Formula	Space group	Case	Theory	Substitution energy E_sub [eV]
N5 Nb4 Ta1	P-6m2	substitutional Ti impurity at the Ta site (TiTa), 1 in 4	DFT-PBEsol	-0.55
CuPt-ordered InGaAs₂	R3m	substitutional Cd impurity at the Ga site (CdGa), 1 in 7	MACE-MPA-0 (machine-learned potential)	0.16